| compound | symmetry | case | method | remark | result |
|---|---|---|---|---|---|
| Cu₂O₃ | R3̄c, No. 167 | - | r2SCAN+U | without scattering by spins | lattice thermal conductivity along the a axis at room temperature from the Boltzmann transport equation with r2SCAN+U 30.66 W m-1 K-1; b-axis lattice thermal conductivity κl at room temperature from Boltzmann transport theory at the r²SCAN+U level 30.66 W m-1 K-1; c-axis lattice thermal conductivity at room temperature from the Boltzmann transport equation with r2SCAN+U 35.28 W m-1 K-1; lattice thermal conductivity along the most conductive direction at room temperature (BTE, r2SCAN+U) 35.28 W m-1 K-1; directionally averaged isotopically pure lattice thermal conductivity κ_lat at room temperature from the Boltzmann transport equation with r²SCAN+U 32.75 W m-1 K-1 |
| Pd2SeI2 | P41212 | - | an optimally tuned hybrid with spin-orbit coupling | - | calculated bandgap 2.14 eV |
| Hg₂SiTe₄ | I4̄2m, No. 121 | - | r2SCAN+rVV10 | - | formation energy -0.13 eV/atom |
| CaCo₆O₁₂ | C2/m, No. 12 | temperature: 300 | Boltzmann equation in r2SCAN+U | without scattering by spins | Tr(κph)/3 at room temperature from the phonon Boltzmann equation at the r2SCAN+U level 28.96 W m-1 K-1; lattice thermal conductivity along the least conductive direction at room temperature (r2SCAN+U) 3.37 W m-1 K-1; ratio of the largest to the smallest principal lattice thermal conductivity at room temperature in r2SCAN with a Hubbard U correction 13.8 |
| Fe4RuSi5 | Pmma | (115) surface, no spin | DFT-PBEsol | - | surface energy per unit area 1.90 J/m2 |
| InGa₂N₃ | Cc, No. 9 | - | r2SCANh, of the electrons alone, at long wavelengths | - | refractive index anisotropy (Δn) 0.012; refractive index n 2.411 |
| ordered Mg₀.₅Cd₀.₅S | P4̄m2, No. 115 | temperature: 300 | Boltzmann equation in PET-MAD, on a structure that the potential relaxed and DFT didn't | - | average phonon thermal conductivity at room temperature from Boltzmann transport with an ML potential 8.78 W m-1 K-1; lattice thermal conductivity along the most conductive direction at room temperature from the Boltzmann transport equation with a machine-learned potential 10.09 W m-1 K-1; lowest principal lattice thermal conductivity (LTC) at room temperature from a phonon BTE calculation with a machine learning potential (MLP) 6.16 W m-1 K-1; κL anisotropy (max/min) at room temperature from the phonon BTE with an ML potential 1.64; mean lattice contribution to the thermal conductivity at room temperature with all elements monoisotopic (Boltzmann equation, machine-learnt potential) 9.08 W m-1 K-1; avg. phonon linewidth/frequency (300 K, BTE, ML potential) 1.04 % |
| Sc3HfN4 | Pm-3m | - | DFT (r2SCAN) | - | rms Fermi velocity 9.02 10⁵ m/s; plasma frequency along the a axis 5.06 eV; plasma frequency along the b axis 5.06 eV; c-axis plasma energy ħω_p 5.06 eV |